Calculations on ordered CsIn0.5Al0.5F3 [Fm-3m] with the Bethe-Salpeter equation (on r2SCAN's bands) yield a total oscillator strength f_tot of the first bright exciton of 13.42 per nm³, an exciton singlet–triplet splitting of 1863.4 meV, a first bright exciton's oscillator strength in its most strongly absorbed polarisation of 13.4 per nm³, a S1 exciton binding energy (BSE) of 1.438 eV, an energy of the first bright exciton relative to the lowest singlet exciton of 0.000 meV and an E(first non-dark singlet) − E(S1) of 0.000 meV.

Calculations on IrReAs2Te2 [P21] with r2SCAN+rVV10 yield a min. optical phonon freq. (Γ point) of 87 cm-1 and a highest Γ-point phonon frequency including LO–TO splitting of 264 cm-1.

With perturbation theory (r2SCAN), we obtain for rock-salt BaTe [Fm-3m] (temperature: 300, bands: hse06, carriers: electrons, doping: 19) an ε∞ used in AMSET of 5.4.

With LDA, we obtain for Ti2RuIr [Fm-3m] a spin-fluctuation repulsion parameter μₛ of 0.20.

With PBEsol, we obtain for CsFeP [P4/nmm] a ΔHf of -0.49 eV/atom.

Calculations on LiTaO2F2 [I-4m2] with HSE06 yield a calculated minimum vertical gap between the valence and conduction bands of 5.06 eV.

With r²SCAN, we obtain for Ni2PdZn2 [I4/mmm] a mass density of 9.60 g/cm3, an E_hull (compound itself excluded from the hull) of 56 meV/atom, an energy of cohesion of 3.55 eV/atom and a N(EF) of 0.49 per eV per atom.

Calculations on KGa5Sn8O16 [I-4] (gap: G0W0, wavelength: 589, thickness: 500) with G0W0@r2SCAN yield a calculated G0W0 band gap used for the scissor correction of the spectrum of 4.20 eV.

Calculations on Ni5PdGaTe2 [I4mm] with PBEsol yield a magnetization M of 0.00 μB/atom.

With PBEsol, we obtain for Hf2SnC [R-3m] a square-wire resistivity ρ (w = 8 nm, T = 300 K) of 26.6 μΩ cm.

With PBEsol with the coupling to phonons, we obtain for ZrSnTe [P4/nmm] an electronic heat capacity coefficient γel of 1.77 mJ/(mol K²).

With r2SCAN with the coupling to phonons, we obtain for ε-Au3In an electronic specific heat coefficient γ calculated with r2SCAN of 4.36 mJ/(mol K²).

With r2SCAN+D4, we obtain for Ga2ZrCl6 [Fm-3m] a mean atomic volume of 26.2 A^3/atom.

Calculations on Sr2TiGeO6 [Fm-3m] with r²SCAN yield a magnetization M of 0.00 μB/atom.

Calculations on Ba3Nb16O23 [Cmmm] with r²SCAN yield a mean atomic volume of 13.0 A^3/atom.

With optB86b-vdW, we obtain for Zr2HI3Br3 [Amm2] a magnetization M of 0.00 μB/atom.

With r2SCAN+rVV10, from the optical spectrum, we obtain for BiTaS2 [P-6m2] (wavelength: 633, thickness: 10) a Drude plasma frequency of 5.39 eV.

With r²SCAN, we obtain for KBaNiGe [Cmcm] (remark: the magnetic order is undecided) a largest site-resolved magnetic moment of 0.02 μ_B, a magnetisation μ0M of 0.02 T and a magnitude of the spin polarization at the Fermi level of 0.0 %.

With r²SCAN, we obtain for beta-Sn a magnetization M of 0.00 μB/atom.

With r²SCAN, we obtain for NaTlSe [Pnma] a mass density of 6.22 g/cm3 and an energy of cohesion of 2.73 eV/atom.

Calculations on Cs3(CO3)F [R-3c] with HSE06 yield a calculated E_gap of 5.15 eV.

Calculations on Cd(OH)F [P212121] with HSE06 yield a calculated E_gap of 3.80 eV.

With a fit to the RPA's screening (on r2SCAN's bands), we obtain for Cs2NaGaAs2 [Ibam] a screening wave vector of 1.13 Å⁻¹.

Calculations on K3AuPo2 [R-3c] (start: r²SCAN) with GW (G0W0@r2SCAN) yield a calculated E_gap of 3.00 eV.